crystal  symmetry  system  method  remark  result
polar orthorhombic hafnium oxide  Pca2₁  Ta_Hf, total spin moment of 1 μB in the -2 charge state and 0 μB in the -3 charge state, with a metastable structure in the -3 charge state  DD-r2SCAN  one charge is never the lowest (negative U); such values missed their lab check  ΔE_rel at q = -2, initial geometry q = -3 1.28 eV; dimensionless Huang–Rhys coupling constant S for the defect relaxing in charge state -2 from its charge -3 geometry 48; 1D effective phonon energy ħΩ, charge -2, -2/-3 CCD 22 meV; ΔE_rel at q = -3, initial geometry q = -2 1.15 eV; dimensionless Huang–Rhys coupling constant S for the defect relaxing in charge state -3 from its charge -2 geometry 55; 1D effective phonon energy ħΩ, charge -3, -2/-3 CCD 17 meV
diamond-cubic Ge  Fd-3m  interstitial C, net spin 1 μB at charge +1 and 0 μB at charge 0  HISS  the spin is unsure; such values missed their lab check  ΔE_rel at q = +1, initial geometry q = 0 0.15 eV; dimensionless Huang–Rhys coupling constant S for the defect relaxing in charge state +1 from its charge 0 geometry 7.1; 1D effective phonon energy ħΩ, charge +1, +1/0 CCD 21 meV; ΔE_rel at q = 0, initial geometry q = +1 0.14 eV; dimensionless Huang–Rhys coupling constant S for the defect relaxing in charge state 0 from its charge +1 geometry 6.8; 1D effective phonon energy ħΩ, charge 0, +1/0 CCD 21 meV
β-silicon nitride  -  Oᵢ-Hᵢ, total spin moment of 1 μB in the 0 charge state and 0 μB in the -1 charge state, with a metastable structure in the -1 charge state  DFT-HSE06  one charge is never the lowest (negative U); from an extrapolated curve; such values missed their lab check  ΔE_rel at q = 0, initial geometry q = -1 1.20 eV; dimensionless Huang–Rhys coupling constant S for the defect relaxing in charge state 0 from its charge -1 geometry 26
β-gallium oxide  C2/m  Nᵢ, total magnetization (μB): 1 for q = +4, 0 for q = +3  HISS  the same atoms are lower as another defect; such values missed their lab check  ΔE_rel at q = +4, initial geometry q = +3 1.92 eV; dimensionless Huang–Rhys coupling constant S for the defect relaxing in charge state +4 from its charge +3 geometry 48; 1D effective phonon energy ħΩ, charge +4, +4/+3 CCD 37 meV; ΔE_rel at q = +3, initial geometry q = +4 2.19 eV; dimensionless Huang–Rhys coupling constant S for the defect relaxing in charge state +3 from its charge +4 geometry 43; 1D effective phonon energy ħΩ, charge +3, +4/+3 CCD 48 meV
alpha-quartz SiO2  P3221  F on O's site, net spin 0 μB at charge +1 and 1 μB at charge 0  DFT-r2SCAN  one charge is never the lowest (negative U); such values missed their lab check  ΔE_rel at q = +1, initial geometry q = 0 3.12 eV
ordered Hf₀.₅Zr₀.₅O₂  Pc  Pt_Hf, total magnetization (μB): 1 for q = -3, 0 for q = -4  HISS  it has rearranged away from the named sites; one charge is never the lowest (negative U); such values missed their lab check  ΔE_rel at q = -3, initial geometry q = -4 1.68 eV; ΔE_rel at q = -4, initial geometry q = -3 1.62 eV
4H-silicon carbide  -  Agᵢ, total magnetization (μB): 0 for q = +1, 1 for q = 0  DD-r2SCAN  one charge is never the lowest (negative U); from an extrapolated curve; such values missed their lab check  ΔE_rel at q = 0, initial geometry q = +1 1.54 eV
alpha-alumina  -  Se_O, net spin 1 μB at charge +3 and 0 μB at charge +2, in a metastable form at charge +3 and +2  DD-r2SCAN  one charge is never the lowest (negative U); such values missed their lab check  ΔE_rel at q = +3, initial geometry q = +2 2.19 eV; ΔE_rel at q = +2, initial geometry q = +3 2.41 eV
gallium nitride  -  Pd_Ga, total magnetization (μB): 3 for q = 0, 2 for q = -1  DFT-r2SCAN  such values missed their lab check  ΔE_rel at q = 0, initial geometry q = -1 0.43 eV; dimensionless Huang–Rhys coupling constant S for the defect relaxing in charge state 0 from its charge -1 geometry 9.9; 1D effective phonon energy ħΩ, charge 0, 0/-1 CCD 35 meV; ΔE_rel at q = -1, initial geometry q = 0 0.44 eV; dimensionless Huang–Rhys coupling constant S for the defect relaxing in charge state -1 from its charge 0 geometry 10; 1D effective phonon energy ħΩ, charge -1, 0/-1 CCD 34 meV
diamond cubic Si  Fd-3m  Ag on Si's site next to interstitial H, net spin 1 μB at charge -1 and 0 μB at charge -2  DD-r2SCAN  this level is far from its measurements; such values missed their lab check  ΔE_rel at q = -1, initial geometry q = -2 0.11 eV; dimensionless Huang–Rhys coupling constant S for the defect relaxing in charge state -1 from its charge -2 geometry 5.7; 1D effective phonon energy ħΩ, charge -1, -1/-2 CCD 19 meV; ΔE_rel at q = -2, initial geometry q = -1 0.11 eV; dimensionless Huang–Rhys coupling constant S for the defect relaxing in charge state -2 from its charge -1 geometry 5.5; 1D effective phonon energy ħΩ, charge -2, -1/-2 CCD 19 meV
IGZO  P2/m  Zn_Ga, cation-ordered structure, total magnetic moment 1 μB for q = 0 and 0 μB for q = -1  HISS  such values missed their lab check  ΔE_rel at q = 0, initial geometry q = -1 1.06 eV; dimensionless Huang–Rhys coupling constant S for the defect relaxing in charge state 0 from its charge -1 geometry 31; 1D effective phonon energy ħΩ, charge 0, 0/-1 CCD 29 meV; ΔE_rel at q = -1, initial geometry q = 0 1.31 eV; dimensionless Huang–Rhys coupling constant S for the defect relaxing in charge state -1 from its charge 0 geometry 36; 1D effective phonon energy ħΩ, charge -1, 0/-1 CCD 33 meV
aluminum nitride  -  Si_N, total magnetization (μB): 3 for q = +2, 2 for q = +1  DD-r2SCAN  the spin is unsure; such values missed their lab check  ΔE_rel at q = +2, initial geometry q = +1 0.75 eV; dimensionless Huang–Rhys coupling constant S for the defect relaxing in charge state +2 from its charge +1 geometry 14; 1D effective phonon energy ħΩ, charge +2, +2/+1 CCD 46 meV; ΔE_rel at q = +1, initial geometry q = +2 0.79 eV; dimensionless Huang–Rhys coupling constant S for the defect relaxing in charge state +1 from its charge +2 geometry 14; 1D effective phonon energy ħΩ, charge +1, +2/+1 CCD 46 meV
diamond (carbon)  -  Ni_C, total magnetization (μB): 0 for q = +2, 1 for q = +1  DD-r2SCAN  such values missed their lab check  ΔE_rel at q = +2, initial geometry q = +1 0.25 eV; dimensionless Huang–Rhys coupling constant S for the defect relaxing in charge state +2 from its charge +1 geometry 5.6; 1D effective phonon energy ħΩ, charge +2, +2/+1 CCD 45 meV; ΔE_rel at q = +1, initial geometry q = +2 0.24 eV; dimensionless Huang–Rhys coupling constant S for the defect relaxing in charge state +1 from its charge +2 geometry 5.3; 1D effective phonon energy ħΩ, charge +1, +2/+1 CCD 45 meV